First-principles data

## dimerized (100) face of Si$_{0.5}$Ge$_{0.5}$ (2×1 reconstruction, every dimer atom singly H-terminated), reaction Ge-H* + SiH3Cl → Ge-Cl* + SiH4, surface cell area 1.22 nm², p = 10 Pa
transition-state theory on ωB97M-V//r2SCAN+rVV10 results
remark: r2SCAN+rVV10 missed its lab check on sticking probabilities; one random arrangement of the alloy
log10(r$_{net}$ / s⁻¹) per site at 150 °C, competing reactions neglected: -15.7
log10(r$_{net}$ / s⁻¹) per site at 250 °C, competing reactions neglected: -12.4
log10(r$_{net}$ / s⁻¹) per site at 350 °C, competing reactions neglected: -10.2
log10(r$_{net}$ / s⁻¹) per site at 450 °C, competing reactions neglected: -8.5